Computed values

We ran r2SCAN+rVV10 on a Sc3Cu2Ga(0001) slab (space group P-3m1, no. 164) and found that its electron work function is 3.19 eV. We ran r2SCAN+rVV10 on an UPt8(110) slab (space group I4/mmm, no. 139) and found that its electron work function is 5.40 eV. We ran DFT-r2SCAN on the (114) surface of ZrCu2Si2 (space group I4/mmm) and found that its electron work function is 4.32 eV. When a CoIr(001) slab (space group Pmma, no. 51) is calculated with DFT-r2SCAN, the electron work function is 4.86 eV. When the (001) surface of Zr2GeAsTe2 (space group P-4m2) is calculated with r2SCAN+rVV10, the electron work function is 4.60 eV. When an AgSn2Sb3(001) slab (space group Immm, no. 71) is calculated with DFT-r2SCAN, the electron work function is 4.48 eV. When a Ta2PtBe2(201) slab (space group P4/mbm, no. 127) is calculated with DFT-r2SCAN, the electron work function is 4.66 eV. We ran DFT-r2SCAN on a Fe6AlSn(201) slab (space group P4/mmm, no. 123) and found that its electron work function is 4.25 eV. We ran r2SCAN+rVV10 on a RbPdCd3(01-12) slab (space group R-3m, no. 166) and found that its electron work function is 2.80 eV. When the (110) surface of Pu2Al3Si4 (space group Cmce) is calculated with DFT-r2SCAN, the electron work function is 3.72 eV. We ran DFT-PBEsol on an InHf6N3(20-1) slab (space group P2_1/m, no. 11) and found that its electron work function is 4.12 eV. When the (301) surface of Ni4Pt5 (space group I4/mmm) is calculated with DFT-r2SCAN, the electron work function is 5.13 eV. We ran DFT-r2SCAN on the (201) surface of La2MgSi2 (space group P4/mbm) and found that its electron work function is 3.27 eV. We ran DFT-PBEsol on a MoZn7(100) slab (space group Fm-3m, no. 225) and found that its electron work function is 4.33 eV. In the lab, Sc (hcp, P63/mmc) shows a work function of 3.5 eV. When an alpha-Sc(10-11) slab is calculated with DFT-r2SCAN, the electron work function is 3.33 eV. When the (101) surface of MnB4 (space group Pnnm) is calculated with DFT-r2SCAN, the electron work function is 4.92 eV. When a CaZrNi2As2(10-14) slab (space group P6_3/mmc, no. 194) (non-spin-polarized) is calculated with r2SCAN+rVV10, the electron work function is 3.81 eV. We ran DFT-r2SCAN on a Th3Ge2(211) slab (space group P4/mbm, no. 127) and found that its electron work function is 3.19 eV. When a Zr2Ti3Ge4(021) slab (space group Pnma, no. 62) is calculated with DFT-r2SCAN, the electron work function is 4.01 eV. We ran r2SCAN+D4 on a NbTeSe(001) slab (space group P2_1/m, no. 11) and found that its electron work function is 5.37 eV. We ran r2SCAN+rVV10 on a ScRu2Sb(210) slab (space group Fm-3m, no. 225) and found that its electron work function is 3.85 eV. When the (001) surface of γ-TiCu (space group P4/nmm) is calculated with DFT-r2SCAN, the electron work function is 4.50 eV. When a Cr3Ir7(100) slab (space group C2/m, no. 12) is calculated with DFT-r2SCAN, the electron work function is 4.49 eV. When a VNiB(111) slab (space group Cmcm, no. 63) (non-spin-polarized) is calculated with DFT-r2SCAN, the electron work function is 4.88 eV. We ran DFT-r2SCAN on a Rh2Ge(013) slab (space group Pnma, no. 62) and found that its electron work function is 4.80 eV. We ran DFT-r2SCAN on the (311) surface of ZrIr2 (space group Fd-3m) and found that its electron work function is 4.52 eV. We ran DFT-r2SCAN on a Pd8InSb2(51-1) slab (space group C2/m, no. 12) and found that its electron work function is 4.75 eV. When a Rh3BSb(10-12) slab (space group P6_3/mmc, no. 194) is calculated with DFT-r2SCAN, the electron work function is 4.57 eV. When the (211) surface of UPt2Zn4 (space group P42/mnm) is calculated with DFT-r2SCAN, the electron work function is 4.08 eV. When the (101) surface of L10 NiPt (space group P4/mmm) (no spin) is calculated with DFT-r2SCAN, the electron work function is 5.41 eV. Measurements on ReSi2 (phase not stated) find a work function of 3.64 eV (thermionic emission). We ran r2SCAN+rVV10 on a ReSi2(110) slab (space group I4/mmm, no. 139) and found that its electron work function is 4.72 eV. We ran r2SCAN+rVV10 on an YbB4(001) slab (space group P4/mbm, no. 127) and found that its electron work function is 3.33 eV.